First-principles data

When the elementary step CH2CHCCHCHCHC* + * → CHCHCCHCHCHC* + H* on Rh(111) is calculated with r²SCAN+rVV10//rev-vdW-DF2 (remark: the same calculation in rev-vdW-DF2 missed its lab check; the slab's lower magnetic state isn't used), the activation energy from the adsorbed reactant is 0.39 eV.

When the reaction Ru(tmm)(CO)3* → Ru(tmm)(CO)2* + CO* on Ru(0001) (tmm: trimethylenemethane) is calculated with optB88-vdW//rev-vdW-DF2 (remark: the same calculation in rev-vdW-DF2 missed its lab check; the saddle is mainly another motion than the bond's breaking), the activation energy from the adsorbed reactant is 0.24 eV and the transition-state level on the energy profile, with the gas-phase reactant as zero is -2.98 eV.

We ran rev-vdW-DF2 on F-precovered Mo(110) (10.7 × 10¹⁴ F cm⁻²): H2* → 2 H* (A = 1.12 nm²) (remark: this method missed its lab check on clean surfaces' barriers; an adsorbed state may be short-lived; the layer has a lower arrangement that the search missed) and found that its activation energy from the adsorbed reactant is 0.29 eV.

We ran rev-vdW-DF2 on splitting of chemisorbed CH3CHCH2 into adsorbed CH3CHCH and a hydrogen adatom on Si-terminated CoSi2(111) (remark: this method missed its lab check; the saddle has no imaginary mode on a rigid slab) and found that its activation energy from the adsorbed reactant is 0.68 eV and its transition-state level on the energy profile, with the gas-phase reactant as zero is 0.03 eV.

When the reaction H2* → 2 H* on Al/Ni-terminated NiAl(110) precovered with 7.5 Cl per nm² (A = 0.94 nm²) is calculated with rev-vdW-DF2 (remark: this method missed its lab check on clean surfaces' barriers), the activation energy from the adsorbed reactant is 0.09 eV, the E_a,rev (from separately adsorbed products) is 0.54 eV and the transition-state level on the energy profile, with the gas-phase reactant as zero is -0.11 eV.

When the transfer of one nitrogen atom from adsorbed MoO2N to the Mo/N-terminated β-Mo2N(001) surface to leave adsorbed MoO2 is calculated with RPBE//rev-vdW-DF2, the activation energy from the adsorbed reactant is 0.94 eV.

When the reaction NbH(Cp)* → Nb(Cp)* + H* on Si-terminated NbSi2(10-12) is calculated with rev-vdW-DF2 (remark: this method missed its lab check), the activation energy from the adsorbed reactant is 0.54 eV.

When the reaction Ta(CH3)(NH2)Cl2* → Ta(CH3)(NH)Cl2* + H* on N-terminated ε-TaN(10-11) is calculated with r²SCAN+rVV10//rev-vdW-DF2 (remark: the same calculation in rev-vdW-DF2 missed its lab check), the activation energy from the adsorbed reactant is 1.06 eV.

We ran rev-vdW-DF2 on the reaction BH2N(C(CH3)(NCH3))(CH3)* → BHN(C(CH3)(NCH3))(CH3)* + H* on Cu(111) (remark: this method missed its lab check) and found that its activation energy from the adsorbed reactant is 0.72 eV and its transition-state level on the energy profile, with the gas-phase reactant as zero is -0.46 eV.

When the decomposition of chemisorbed or physisorbed Ti(NH)Cl2 to surface-bound Ti(NH)Cl and Cl on N/Ti-terminated TiN(100) is calculated with rev-vdW-DF2 (remark: this method missed its lab check), the activation energy from the adsorbed reactant is 1.22 eV.

We ran RPBE//rev-vdW-DF2 on the reaction ScCp2Cl* → Sc(cyclo[CCHCHCHCH])CpCl* + H* on Al/Sc-terminated Al3Sc(111) and found that its activation energy from the adsorbed reactant is 1.12 eV and its transition-state level on the energy profile, with the gas-phase reactant as zero is 0.96 eV.

We ran RPBE//rev-vdW-DF2 on bond scission in CNH2* yielding CNH* + H* on hexagonal MoSi2(10-11) terminated by Si atoms (remark: the barrier may be too low, as DFT didn't follow the whole path) and found that its activation energy from the adsorbed reactant is 1.24 eV.

When splitting of chemisorbed SiBr2I into adsorbed SiBr2 and an iodine adatom on Si-terminated TaSi2(10-12) is calculated with rev-vdW-DF2 (remark: this method missed its lab check), the activation energy from the adsorbed reactant is 0.08 eV.

We ran r²SCAN+rVV10//rev-vdW-DF2 on the SiH3F* → SiH2F* + H* step on the Si-terminated IrSi(011) slab (axes b < a < c) (remark: the same calculation in rev-vdW-DF2 missed its lab check; it probably has a faster way to split; DFT didn't follow the whole path; the saddle is mainly another motion than the bond's breaking) and found that its activation energy from the adsorbed reactant is 0.01 eV and its transition-state level on the energy profile, with the gas-phase reactant as zero is -0.36 eV.

When the Ru(CO)2_ads → Ru(CO)_ads + CO_ads step on the Ru/Si-terminated surface of CsCl-type RuSi(110) is calculated with RPBE//rev-vdW-DF2, the activation energy from the adsorbed reactant is 0.77 eV.

We ran RPBE//rev-vdW-DF2 on the decomposition of chemisorbed or physisorbed CH2CCCHCHC to surface-bound CHCCCHCHC and H on Al/Ir-terminated IrAl(110) and found that its activation energy from the adsorbed reactant is 1.35 eV.

When SiIN(CH3)2* → N(CH3)2* + SiI* on Si-terminated C54-TiSi2(111) is calculated with RPBE//rev-vdW-DF2, the activation energy from the adsorbed reactant is 0.55 eV.

When C4* (star) → CCC* + C* on Ir(111) (star-C4: three bare carbon atoms around a fourth) is calculated with rev-vdW-DF2 (remark: this method missed its lab check), the activation energy from the adsorbed reactant is 0.74 eV.

When the reaction Ni(CH2CHCH2)* → Ni* + CH2CHCH2* on Ni-terminated δ-Ni2Si(100) (axes b < a < c) is calculated with RPBE//rev-vdW-DF2 (remark: the saddle has no imaginary mode on a rigid slab), the activation energy from the adsorbed reactant is 0.23 eV.

When splitting of chemisorbed AlH2F into adsorbed AlHF and a hydrogen adatom on Al-terminated Al3Ti(110) is calculated with optB88-vdW//rev-vdW-DF2 (remark: the same calculation in rev-vdW-DF2 missed its lab check), the activation energy from the adsorbed reactant is 0.41 eV and the transition-state level on the energy profile, with the gas-phase reactant as zero is -1.38 eV.